Computed values

Within r2SCAN meta-GGA, the (100) surface plane of Ir3Si4 (Pnma, orthorhombic) (terminated by a half layer of Si, with Si and Ir beneath) is found to have a work function of 4.86 eV.